Computed values

compound	case	functional	result
solid Ga2(C8H15N2)2(Me)4 (C8H15N2 has SMILES CC(C)(C)N=C1CCC[N-]1)	hypothetical molecular crystal isostructural with its aluminum counterpart, space group P21/c, 4 formula units per primitive cell	rev-vdW-DF2	mean Ga-N bond length 2.015 Å; mean Ga-C bond length 1.995 Å; shortest intermolecular C-H contact 2.64 Å; shortest intermolecular H-H contact 2.19 Å; shortest intermolecular C-C contact 3.55 Å
solid Ga2(NMe2)4(Me)2	crystalline molecular solid, P21/c, 4 formula units per primitive unit cell, crystallographic disorder removed in the model	rev-vdW-DF2	mean Ga-N bond length 1.988 Å; mean Ga-C bond length 1.975 Å; shortest intermolecular C-H contact 2.67 Å; shortest intermolecular H-H contact 2.12 Å; shortest intermolecular N-H contact 2.67 Å; shortest intermolecular Ga-C contact 4.12 Å